DFT-r2SCAN predicts that the (101) Ga1 La3 O1 S5 surface (Pnma) (LaGaS2-terminated, with S beneath) has an outer atoms move out from slab middle (Ga) of -0.27 Å and an outer atoms move out from slab middle (La) of -0.49 Å.

DFT-r2SCAN gives a (110) slab of yttrium cadmium germanide Y2CdGe2 (P4/mbm) (terminated by half a layer of Cd, with Y beneath) an outer atoms move out from slab middle (Cd) of -0.05 Å.

r²SCAN+rVV10 gives the (001) La6 P2 Sb1 Te3 surface (C2/m) (terminated by half a layer of Sb, with La beneath) an outer atoms move out from slab middle (Sb) of 0.08 Å.

DFT-r2SCAN gives a (001) slab of chromium tantalum oxide CrTa2O6 (P42/mnm) (terminated by half a layer of CrO2, with TaO2 beneath) an outer atoms move out from slab middle (Cr) of 0.49 Å.

DFT-r2SCAN predicts that a (10-10) slab of Y-Ag-Au-In compound Y3AgAu2In3 (P-62m) (terminated by half a layer of YAgIn, with In beneath) has an outer atoms move out from slab middle (In) of 0.28 Å, an outer atoms move out from slab middle (Y) of -0.29 Å and an outer atoms move out from slab middle (Ag) of -0.11 Å.

r²SCAN+rVV10 gives the (001) C24H22Na2O12P4 surface (P-1) (Na-terminated, with O beneath) an outer atoms move out from slab middle (Na) of -0.40 Å.

DFT-r2SCAN predicts that the (11-2) surface of Co2Pt (C2/m) (ending in Co2Pt over Co2Pt) has an outer atoms move out from slab middle (Pt) of 0.04 Å and an outer atoms move out from slab middle (Co) of -0.11 Å.

DFT-r2SCAN predicts that a (101) slab of Pt-Zn-Al compound Pt2ZnAl (P4/mmm) (terminated by half a layer of Zn, with Pt beneath) has an outer atoms move out from slab middle (Zn) of -0.47 Å.

r²SCAN+rVV10 predicts that the (110) CsCl-type stannous telluride surface (SnTe-terminated, with SnTe beneath) has an outer atoms move out from slab middle (Sn) of 0.10 Å and an outer atoms move out from slab middle (Te) of 0.39 Å.

DFT-r2SCAN gives the (100) B2 Ba1 H11 N1 surface (Pnma) (terminated by 2 H (out of H2B), with B (out of H2B) and H beneath) an outer atoms move out from slab middle (H) of -0.11 Å.

DFT-r2SCAN predicts that the (001) Ge1 O6 Te2 surface (P21/c) (O-terminated, with Te beneath) has an outer atoms move out from slab middle (O) of -0.27 Å.

DFT-r2SCAN gives a (112) slab of Sr-Mg-Ga compound SrMgGa3 (I-4m2) (Ga-terminated, with SrMgGa beneath) an outer atoms move out from slab middle (Ga) of -0.14 Å.

DFT-r2SCAN gives a (110) slab of silver copper manganese selenide AgCu2MnSe4 (I-42m) (terminated by half a layer of Cu, with Se beneath) an outer atoms move out from slab middle (Cu) of -1.82 Å.

DFT-r2SCAN predicts that a (001) slab of Ca-Pd-Sn compound CaPdSn2 (Cmcm) (Sn-terminated, with CaPd beneath) has an outer atoms move out from slab middle (Sn) of -0.15 Å.

DFT-r2SCAN gives a (013) slab of calcium aluminum silicide Ca3Al2Si2 (Immm) (Ca-terminated, with Al beneath) an outer atoms move out from slab middle (Ca) of -0.35 Å.

DFT-r2SCAN predicts that the (100) surface of TmRuGe (Pnma) (ending in Tm over Ru) has an outer atoms move out from slab middle (Tm) of -0.22 Å.

DFT-r2SCAN gives a (11-20) slab of silver cobalt fluoride Ag6CoF12 (R-3) (Ag-terminated, with F beneath) an outer atoms move out from slab middle (Ag) of -0.95 Å.

DFT-r2SCAN predicts that a (001) slab of lanthanum copper magnesium sulfide LaCuMgS3 (P21/m) (S-terminated, with MgS beneath) has an outer atoms move out from slab middle (S) of 0.06 Å.

DFT-r2SCAN predicts that the (11-20) Na1 S7 Si1 Sm3 surface (P63) (terminated by half a layer of Na2Si2S2, with 2 S beneath) has an outer atoms move out from slab middle (Si) of -1.07 Å, an outer atoms move out from slab middle (S) of -0.20 Å and an outer atoms move out from slab middle (Na) of 0.32 Å.

DFT-r2SCAN gives the (100) surface of Ag5(PO4)Se (P4/nmm) (ending in 2 Ag over O) an outer atoms move out from slab middle (Ag) of -0.35 Å.

DFT-r2SCAN predicts that the (11-20) 24R-carborundum surface (R3m) (SiC-terminated, with SiC beneath) has an outer atoms move out from slab middle (C) of -0.02 Å and an outer atoms move out from slab middle (Si) of -0.24 Å.

DFT-r2SCAN gives a (10-10) slab of thallium molybdenum selenide TlMo3Se3 (P63/m) (Se-terminated, with Tl beneath) an outer atoms move out from slab middle (Se) of -0.01 Å.

r²SCAN+rVV10 predicts that a (10-110) slab of thallium neodymium telluride TlNdTe2 (R-3m) (Te-terminated, with TlNd beneath) has an outer atoms move out from slab middle (Te) of -0.05 Å.

DFT-r2SCAN predicts that a (0001) slab of magnesium boride Mg2B (R3m) (Mg-terminated, with Mg and 2 B beneath) has an outer atoms move out from slab middle (Mg) of 0.07 Å.